a single Ni adatom on Al(111) under 1.5% of biaxial compression was studied in transition-state theory on PBEsol with r2SCAN+rVV10's prefactor (remark: not checked against measurements; the prefactor is assumed, and may be tenfold off), where its rate per path of exchange with a surface atom (25 °C) equals 14000 s⁻¹, its rate per path of exchange with a surface atom (100 °C) equals 650000 s⁻¹, its rate per path of exchange with a surface atom (250 °C) equals 5.2e+07 s⁻¹ and its rate per path of exchange with a surface atom (400 °C) equals 5.9e+08 s⁻¹.
Within transition-state theory on PBEsol, an isolated Cr adatom on Rh(110) (remark: the same calculation in r2SCAN+rVV10 missed its lab check on barriers; the prefactor is assumed, and may be tenfold off) is found to have a rate per path of exchange with a surface atom (25 °C) of 1400 s⁻¹, a rate per path of exchange with a surface atom (100 °C) of 87000 s⁻¹, a rate per path of exchange with a surface atom (250 °C) of 9.8e+06 s⁻¹ and a rate per path of exchange with a surface atom (400 °C) of 1.3e+08 s⁻¹.
isolated Al(ads) on biaxially strained Cu(110) (ε = −1.5%, compressive) was studied in transition-state theory on PBEsol with r2SCAN+rVV10's prefactor (remark: not checked against measurements; the prefactor is assumed, and may be tenfold off), where its rate per path of exchange with a surface atom (25 °C) equals 8.6e+08 s⁻¹, its rate per path of exchange with a surface atom (100 °C) equals 4.6e+09 s⁻¹, its rate per path of exchange with a surface atom (250 °C) equals 3.1e+10 s⁻¹ and its rate per path of exchange with a surface atom (400 °C) equals 9.1e+10 s⁻¹.
an isolated Ir adatom on Au(111) was studied in transition-state theory on PBEsol with r2SCAN+rVV10's prefactor (remark: the same calculation in r2SCAN+rVV10 missed its lab check on barriers; functionals disagree on its spin; the prefactor is assumed, and may be tenfold off), where its rate per path of exchange with a surface atom (25 °C) equals 0.15 s⁻¹, its rate per path of exchange with a surface atom (100 °C) equals 65 s⁻¹, its rate per path of exchange with a surface atom (250 °C) equals 68000 s⁻¹ and its rate per path of exchange with a surface atom (400 °C) equals 3.2e+06 s⁻¹.
Within transition-state theory on RPBE with PBEsol's prefactor, a single Ge adatom on Mo(100) (remark: the same calculation in r2SCAN+rVV10 missed its lab check on barriers; the prefactor is assumed, and may be tenfold off) is found to have a rate per path of exchange with a surface atom (25 °C) of 9.3e-18 s⁻¹, a rate per path of exchange with a surface atom (100 °C) of 8.9e-12 s⁻¹, a rate per path of exchange with a surface atom (250 °C) of 5.9e-05 s⁻¹ and a rate per path of exchange with a surface atom (400 °C) of 0.35 s⁻¹.